First-principles data

Formula & Space group & Case & Method & Result \\
\hline
ordered PbS0.5Te0.5 & C2/m & (0 0 1) face, 7.2 Å thick & HSE06 & ionization energy 4.22 eV \\
Ga4NAs2Sb & I-42m & - & r2SCAN & calculated E_g 0.59 eV \\